Calculated properties

With PET-OMAD-S (machine-learned potential), we obtain for In₄B₂P₅As (Pm) a bulk modulus of 81 GPa. With GGA-PBE, we obtain for Ag (Fm-3m) (+3.6% uniaxial strain along [110]) a mass density of 9.940 g/cm^3, a ⟨dNN⟩ of 2.921 angstrom, a shortest Ag–neighbor distance in the first coordination shell of 2.921 angstrom, a largest Ag–ligand distance in the first coordination shell of 3.039 angstrom and an average strain perpendicular to the loading direction of -1.253 %. Measurements on unstrained Ag (Fm-3m) find a density of 10.5 g/cm³ (pure). With HSE, we obtain for calcium disilicide (P4₁32) a theoretical band gap of 0.0 eV. As measured, CaSi2 (Cc type, tetragonal) has a band gap of 0 eV (a metal, no gap). Calculations on cubic barium metatitanate (uniaxial [110] strain of +1%) with r²SCAN yield an electron effective mass m* of 0.62 m₀. As measured, BaTiO3 (P4mm) has an electron mass of 6.5 m_e (n-type).